Simulation summary

HSE06 predicts that orthorhombic cesium lead bromide has an onset of strong absorption (10 per μm) of 4.636 eV, a reflectance at 589 nm of 11.45 %, a refractive index at 589 nm of 2.022, an extinction coefficient at 589 nm of 0.000, a refractive index at 193 nm of 1.767 and an extinction coefficient at 193 nm of 1.514. r2SCAN+rVV10 gives TlZnI₃ (C2/m, No. 12) an onset of strong absorption (10 per μm) of 3.573 eV, a reflectance at 589 nm of 17.02 %, a refractive index at 589 nm of 2.404, an extinction coefficient at 589 nm of 0.000, a refractive index at 193 nm of 1.661 and an extinction coefficient at 193 nm of 1.258. LAK gives hafnium germanate (HfGeO₄) (Cmmm, No. 65) (-3.6% biaxial strain in the (100) plane) an onset of strong absorption (10 per μm) of 5.856 eV, a reflectance at 589 nm of 11.57 %, a refractive index at 589 nm of 2.031, an extinction coefficient at 589 nm of 0.000, a refractive index at 193 nm of 2.514 and an extinction coefficient at 193 nm of 0.462. HSE06+D3(BJ) gives Hf2ZrS5Se (P3m1) an onset of strong absorption (10 per μm) of 2.527 eV, a reflectance at 589 nm of 29.14 %, a refractive index at 589 nm of 3.346, an extinction coefficient at 589 nm of 0.007, a refractive index at 193 nm of 2.599 and an extinction coefficient at 193 nm of 1.729.